First-principles data

Q: What does r²SCAN+rVV10 give for V2Mn3Si (R-3m, rhombohedral) (remark: doubtful)?
A: The formation enthalpy is -0.22 eV per atom.

Task: estimate the r²SCAN result for ScRuRh2B (P4/mmm, tetragonal).
Answer: intrinsic resistivity at 300 K 17.7 μΩ cm

Q: What does r²SCAN give for SnZrCl6 (R-3, rhombohedral) (ε_[0001] = +0.8%, uniaxial)?
A: The calculated E_gap is 2.52 eV.

Task: estimate the HSE06 result for Y2PdNiAl4 (Amm2, orthorhombic) (remark: doubtful: it includes the strain energy of another functional's geometry).
Answer: formation enthalpy -0.82 eV per atom

Task: estimate the HSE06+D3(BJ) result for SiSeSF5 (Cm, monoclinic).
Answer: calculated E_gap 0.00 eV

Task: estimate the LDA result for ordered Mg0.5Zn0.25Cd0.25Se (Cm, monoclinic) (biaxially strained by +3% in the (010) plane).
Answer: calculated E_gap 1.04 eV

Task: estimate the PBEsol result for ordered Cs0.5Rb1.5Te0.75Se0.25 (Fmm2, orthorhombic).
Answer: effective mass of electrons 0.30 mₑ

Task: estimate the optB88-vdW result for Fr2Tl3InCl6 (Amm2) (remark: doubtful: it includes the strain energy of another functional's geometry).
Answer: mixing energy relative to FrTl2Cl3 and FrIn2Cl3 in the I4/mmm structure 1.198 meV atom⁻¹